| formula | space group | system | functional | remark | result |
|---|---|---|---|---|---|
| GeS₄V₂ | Pm | - | r2SCAN+rVV10 | - | largest atom-resolved magnetic moment 1.77 μ_B; magnetic polarization J 0.36 T; abs(P(EF)) 79 % |
| Ga₂HfS₆Zn | P1 | - | r2SCAN+rVV10 | - | crystal density 4.52 g/cm³; energy relative to competing phases 29 meV/atom; atomisation energy per atom 4.43 eV atom⁻¹ |
| Na2Be2Ni7ScAl12O36 | Pm | - | r2SCAN | - | shear modulus μ 120 GPa; Young's modulus of elasticity 300 GPa |
| O₆Sc₂Sr₃ | R-3c | (11-23) facet | r2SCAN | - | surface formation energy 1.30 J m⁻² |
| Ag₅S₄Ti | P-1 | - | r2SCAN+rVV10 | the magnetic order is undecided | magnetic moment per atom 0.01 μB/atom |
| Ac₂CoN₂ | I4/mmm | double counting: following, bands: r2scan, kelvin: 600 | r2SCAN+DMFT at 600 K | - | spectral weight on magnetic ions normalised to the total at the poorer edge of the DMFT energy gap, assigned 0 if there is no gap or a broad band sets it 0.00 % |
| ordered LiIn₀.₅Al₀.₅Te₂ | I-4 | - | r2SCAN+rVV10 | - | shear modulus μ 13 GPa; Young's modulus of elasticity 34 GPa |
| Al₂₃KO₃₄ | Amm2 | - | HSE06 | - | formation energy per atom -3.03 eV atom⁻¹ |